Computed values

We ran ωB97X-D3(BJ) on the transition state for the gas-phase ligand-exchange reaction ReF6 + AlCl3 → ReClF5 + AlCl2F (doublet PES, step 2 of 2) and found that its Re-F distance (bond that the reaction breaks) is 2.47 Å, its Re-F Mayer bond order (bond that the reaction breaks) is 0.19, its Al-Cl distance (bond that the reaction breaks) is 2.36 Å, its Al-Cl Mayer bond order (bond that the reaction breaks) is 0.53, its Re-Cl distance (bond that the reaction forms) is 2.35 Å and its Re-Cl Mayer bond order (bond that the reaction forms) is 0.79.